Calculated properties

Formula  System  Theory  Scissile Cl–H bond distance [Å]  Mayer bond order for the chlorine–hydrogen bond that undergoes cleavage in the reaction  Cu–Cl distance (bond formed in the reaction) [Å]  Mayer bond index of the Cu-Cl bond that the reaction creates  Cu–H distance (bond formed in the reaction) [Å]  Mayer bond index of the Cu-H bond that the reaction creates
reactant complex of the gas-phase oxidative addition CuCp + HCl → CuHCpCl  spin multiplicity 1  ωB97X-D3(BJ)  1.29  0.95  2.24  0.45  2.79  0.00